Calculated properties

## orthorhombic PtPdF<sub>8</sub> in Imm2
PBEsol results
remark: doubtful: the cell and its end members may not have kept one structure
formation energy referenced to the I41md phases of PdF<sub>4</sub> and PtF<sub>4</sub>: -10.24 meV per atom